- Ba8RhPtAg2 (#10): r²SCAN (ρλ)_max (worst transport axis) 64.1 ×10⁻¹⁶ Ω m²
- V5Fe6Zn (#71): r²SCAN (ρλ)_max (worst transport axis) 15.5 ×10⁻¹⁶ Ω m², charge-current spin polarization P_j 23 %